r2SCAN+rVV10 predicts that a cluster of 4 Pd atoms on Si(111) with each top Si atom bonded to one CH₃ (best structure from the search, no reaction with the substrate) (remark: this method missed its lab check; an atom lies within the surface; the lowest form lies wholly beneath the top layer; the flat form isn't level) has an average energy per atom needed to remove all atoms of the cluster from the surface to vacuum as free atoms of 3.86 eV.
HSE06 predicts that N adatom on a freestanding WSi₂N₄ monolayer (remark: not checked against measurements) has a binding energy of the free neutral atom to the sheet (positive if bound) of 0.01 eV.